With DFT-r2SCAN, we obtain for Zr₂Ag₃In₃ intermetallic [Pmmm] an average net Bader charge per Zr atom of 1.35 e, an average net Bader charge per Ag atom of -0.56 e and an average net Bader charge per In atom of -0.34 e. Calculations on SrSnS₂ (strontium tin sulfide) [P4/mmm] with r²SCAN+rVV10 yield an average net Bader charge per Sr atom of 1.52 e, an average net Bader charge per Sn atom of 1.01 e and an average net Bader charge per S atom of -1.26 e. Calculations on Sc₃Fe₇Al₂ intermetallic [R3̄m] with DFT-r2SCAN yield an average net Bader charge per Sc atom of 1.48 e, an average net Bader charge per Fe atom of -0.87 e and an average net Bader charge per Al atom of 0.81 e. With DFT-r2SCAN, we obtain for V₁₂MoSi₃ (vanadium molybdenum silicide) [Pmmm] an average net Bader charge per V atom of 0.48 e, an average net Bader charge per Mo atom of -1.37 e and an average net Bader charge per Si atom of -1.46 e. With DFT-r2SCAN, we obtain for La₅Ga₂Si (lanthanum gallium silicide) [I4/mcm] an average net Bader charge per La atom of 1.02 e, an average net Bader charge per Ga atom of -1.56 e and an average net Bader charge per Si atom of -1.99 e. With DFT-r2SCAN, we obtain for Ba₂Zn₄Al₃Sn intermetallic [P4̄m2] an average net Bader charge per Ba atom of 1.18 e, an average net Bader charge per Zn atom of -0.70 e, an average net Bader charge per Al atom of 0.31 e and an average net Bader charge per Sn atom of -0.49 e. Calculations on SrMg₃Pt intermetallic [P2₁/m] with DFT-r2SCAN yield an average net Bader charge per Sr atom of 1.29 e, an average net Bader charge per Mg atom of 0.65 e and an average net Bader charge per Pt atom of -3.25 e. Calculations on CsSrFe₂Br₈ (cesium strontium iron bromide) [P1̄] with r²SCAN+U+rVV10 yield an average net Bader charge per Cs atom of 0.88 e, an average net Bader charge per Sr atom of 1.61 e, an average net Bader charge per Fe atom of 1.32 e and an average net Bader charge per Br atom of -0.64 e. Calculations on Rb₂ThMo₃O₁₂ (rubidium thorium molybdenum oxide) [C2/c] with DFT-r2SCAN yield an average net Bader charge per Rb atom of 0.90 e, an average net Bader charge per Th atom of 2.89 e, an average net Bader charge per Mo atom of 2.72 e and an average net Bader charge per O atom of -1.07 e. Calculations on Ta3Nb2B6 [Cmmm] with DFT-r2SCAN yield an average net Bader charge per Ta atom of 1.27 e, an average net Bader charge per Nb atom of 1.10 e and an average net Bader charge per B atom of -1.00 e. Calculations on CaPt₃AuB (calcium platinum gold boride) [P6/mmm] with DFT-r2SCAN yield an average net Bader charge per Ca atom of 1.50 e, an average net Bader charge per Pt atom of -0.50 e, an average net Bader charge per Au atom of -0.38 e and an average net Bader charge per B atom of 0.39 e. With DFT-r2SCAN, we obtain for Sm3Pt7Sb4 [C2/m] an average net Bader charge per Sm atom of 1.71 e, an average net Bader charge per Pt atom of -0.92 e and an average net Bader charge per Sb atom of 0.32 e.